DFT results

We ran HSE06 on substitutional bismuth on the lead site (BiPb) in Heusler PbPd$_2$Sc (with 25% bismuth) and found that its DOS near E$_F$ (about ±0.4 eV) is 0.329 states/eV per atom.

We ran r2SCAN on trigonal Al$_{15}$In$_8$GeAs$_{20}$Sb$_4$ (P3m1) (remark: doubtful: the moment doesn't fit the electron count, so bands are partly filled on this k-mesh) and found that its maximum spin magnetic moment on a single atom is 0.098 Bohr magnetons.

We ran PBEsol on substitutional carbon on the nitrogen site (C$_\text{N}$) (site 3 of 8) in rhombohedral V$_3$Zr$_2$Hf$_3$N$_8$ (R3m) (with 4.17% carbon) (remark: doubtful: the cells may differ in a second way, such as a distortion that only some of them made, so their differences needn't come from the stated change) and found that its DOS near E$_F$ (about ±0.4 eV) is 0.429 states/eV per atom, its spin polarization near E$_F$ is 15.59 %, its net spin magnetic moment per cell is 2.044 Bohr magnetons and its maximum spin magnetic moment on a single atom is 0.944 Bohr magnetons.

We ran r2SCAN+SOC on a neutral tungsten-on-tantalum antisite defect (WTa) in cubic ordered Ta$_{0.5}$Nb$_{0.5}$W (Fm$\bar{3}$m) (32 atoms/cell) and found that its DOS near E$_F$ (about ±0.4 eV) is 0.716 states/eV per atom.

When PtNiO2 (R-3m) is calculated with HSE06 (remark: not the ground state), the DOS near E$_F$ (about ±0.2 eV) is 0.314 states/eV per atom, the spin polarization near E$_F$ is 80.93 % and the maximum spin magnetic moment on a single atom is 1.337 Bohr magnetons.

We ran SevenNet-0 (machine-learned potential) on the (10-10) surface of V5Cr (P63/mmc) (12.8 Å film) and found that its surface energy is 2.53 J/m2.

When hexagonal Cu$_3$Rh$_3$Ir(0001) (P6$_3$/m) (film thickness 6.5 Å) is calculated with optB88-vdW, the DOS near E$_F$ (about ±0.2 eV) is 1.227 states/eV per atom.

We ran PBEsol on a neutral As vacancy (site 1 of 6) in GaAl6As6Sb (R3m) (42-atom cell) and found that its calculated HOMO-LUMO gap is 0.000 eV.